First-principles data

compound  case  method  lattice constant a [Å]  height between the outermost atoms [Å]  mean distance from the doped site to its 6 nearest neighbours [Å]  change in area per atom [%]
chromium(III) iodide  Ti-on-Cr substitution (TiCr) in a sheet, sublattice concentration 1/8  r2SCAN  7.006  3.214  2.803  0.885